DFT results

tetragonal UThTe (P4mm, No. 99); r2SCAN+rVV10; volume: 27 Å³ per atom
orthorhombic Os₂NiNb (Cmcm, No. 63); DFT-r2SCAN; volume: 14 Å³ per atom
tetragonal RhBaGe₃ (I4mm, No. 107); DFT-r2SCAN; volume: 21 Å³ per atom
orthorhombic Ag₂PtRb₂Cs₂ (I2₁2₁2₁, No. 24); DFT-r2SCAN; volume: 42 Å³ per atom
rhombohedral Mg₇LaRbAs₆ (R3, No. 146); DFT-r2SCAN; volume: 24 Å³ per atom
Cs2AuTlGe4 (Pmmn); r2SCAN+rVV10; volume: 34 Å³ per atom
hexagonal ordered Na₂.₅Li₀.₅Bi (P6̄m2, No. 187); r2SCAN+rVV10; volume: 29 Å³ per atom
tetragonal HfNF (P4/nmm, No. 129); DFT-r2SCAN; volume: 13 Å³ per atom
rhombohedral Mn₂Ge₃O₈ (R3̄m, No. 166); r2SCAN+U+rVV10; volume: 11 Å³ per atom
tetragonal FeSrH₈ (I4mm, No. 107); DFT-r2SCAN; volume: 8 Å³ per atom
tetragonal ReMoB (P4/mbm, No. 127); DFT-r2SCAN; volume: 12 Å³ per atom
NiAs-type FeSb; DFT-r2SCAN; volume: 18 Å³ per atom